First-principles data

At the r²SCAN level, orthorhombic NaB(OH)4 in P2_12_12_1 shows a hole mass (along b) of 11 m_e, a hole mass (along c) of 12 m_e and a hole mass (along a) of 13 m_e.

At the r²SCAN level, tetragonal Na2RhF6 in P4_2/mnm shows a mean Bader charge (Na) of 0.91 e, a mean Bader charge (Rh) of 2.04 e and a mean Bader charge (F) of -0.64 e.

According to r²SCAN+rVV10 shifted to the HSE06 gap, monoclinic SbAsTe3 in C2/m has a theoretical onset above band gap of 0.16 eV, an onset of direct absorption at 10 per μm of 1.00 eV, a direct absorption at 589 nm of 84 per μm and an efficiency of an ideal solar cell 0.5 μm thick by direct absorption of 13.1 %.

At the r²SCAN level, orthorhombic Ca2ZrRh3 in Cmmm shows an energy of formation of -0.58 eV per atom.

According to r²SCAN, orthorhombic AgZn3Al2 in Pmc2_1 has a mean Bader basin volume (Ag) of 19.0 Å³, a mean Bader basin volume (Zn) of 15.7 Å³ and a mean Bader basin volume (Al) of 13.4 Å³.

According to r²SCAN+rVV10, monoclinic CrVSe4 in P2/m has an electrons per atom (filled shells, Cr 3d) of 4.8, a band centre from the Fermi level (filled shells, Cr 3d) of -2.16 eV, an electrons per atom (filled shells, V 3d) of 3.7, a band centre from the Fermi level (filled shells, V 3d) of -2.35 eV, an electrons per atom (filled shells, Se 4p) of 4.4 and a band centre from the Fermi level (filled shells, Se 4p) of -2.91 eV.

According to r²SCAN+U, LaMgCrSnO6 in Pc has a shear modulus of 87.7 GPa, a Young's modulus of 226 GPa, a Poisson ratio of 0.29, a density of 6.13 g/cm³, a hydrostatic bulk modulus of 179 GPa and a universal anisotropy index of 0.03.

According to r²SCAN shifted to the HSE06 gap, monoclinic CaAg(SeO4)2 in C2/m has a refractive index at 589 nm (at 14° from c) of 1.93, a refractive index at 589 nm (at 43° from b) of 2.20 and a refractive index at 589 nm (at 46° from a) of 2.28.

According to r²SCAN, rhombohedral LaZnAsN in R3m has a states at the Fermi level per eV per atom of its element (La 5d) of 0.19, a states at the Fermi level per eV per atom of its element (La 4f) of 0.096, a states at the Fermi level per eV per atom of its element (Zn 3d) of 0.10, a states at the Fermi level per eV per atom of its element (As 4s) of 0.010, a states at the Fermi level per eV per atom of its element (As 4p) of 1.57 and a states at the Fermi level per eV per atom of its element (N 2p) of 1.06.

At the r²SCAN level, Ir-193 Mossbauer data on hexagonal Y3Zr3IrTe2 in P-62m shows an isomer shift against Ir metal (Ir) of 2.54 mm/s.

At the r²SCAN level, monoclinic TlReF6 in C2/m shows a density of 6.32 g/cm³.

According to r²SCAN, Ru-99 Mossbauer data on orthorhombic WRu5 in Amm2 has a mean isomer shift against Ru metal of 0.03 mm/s.